Computed values

C14H16N2 (P21/c); r²SCAN+rVV10; bulk modulus: 13 GPa
Pt5SrP2 (Immm); r2SCAN meta-GGA; plasma frequency: 3.14 eV; rms Fermi velocity: 3.36 ×10⁵ m/s; resistivity times mean free path: 19.5 ×10⁻¹⁶ Ω m²; lowest plasma frequency: 2.82 eV; highest plasma frequency: 3.41 eV; resistivity times mean free path along best axis: 17.0 ×10⁻¹⁶ Ω m²
BaOsGa3 (Pm-3m); r2SCAN meta-GGA; electrons per atom (filled shells, Ba 5p): 5.9; band centre from the Fermi level (filled shells, Ba 5p): -14.29 eV; electrons per atom (filled shells, Os 5d): 7.2; band centre from the Fermi level (filled shells, Os 5d): -3.37 eV; electrons per atom (filled shells, Ga 4s): 1.3; band centre from the Fermi level (filled shells, Ga 4s): -6.79 eV
GaBeKBr4 (P21/m); r²SCAN+rVV10; energy above hull: 56 meV/atom; cohesive energy: 3.18 eV/atom; density: 3.62 g/cm³
Cs3KCd2Pb2 (Pm); r2SCAN meta-GGA; electrons per atom (filled shells, Pb 6s): 1.8; band centre from the valence band top (filled shells, Pb 6s): -7.84 eV; electrons per atom (filled shells, Pb 6p): 3.9; band centre from the valence band top (filled shells, Pb 6p): -0.85 eV
Ga3Mn4V2 (P-3m1); r2SCAN meta-GGA; plasma frequency: 1.83 eV; rms Fermi velocity: 2.01 ×10⁵ m/s; resistivity times mean free path: 32.5 ×10⁻¹⁶ Ω m²; lowest plasma frequency: 1.03 eV; highest plasma frequency: 2.13 eV; resistivity times mean free path along best axis: 24.8 ×10⁻¹⁶ Ω m²
Cu4ScSi2 (P42/mnm); r2SCAN meta-GGA; interband ε2 (3 eV): 12; interband ε2 (5 eV): 8.5
K2Co(CO3)2·4H2O (P21/c); r²SCAN+U+rVV10; energy above hull: 0.0 meV/atom; density: 2.39 g/cm³